DFT results

H4NI phase III by HSE06+D3 -> theoretical band gap 4.80 eV
Ca3Nb2O8 [C2/m] by N12 (remark: doubtful) -> hole mass (harmonic mean over directions) 2.475 m_e
Zn2CdTe3 [#9], +1.5% biaxial strain in the (001) plane, other dimensions held by PBEsol -> energy relative to the unstrained cell 4.550 meV/atom, mean in-plane stress, positive in tension 1.575 GPa
Mg4KSb3 [#166] by WC -> elastic Debye temperature 249.8 K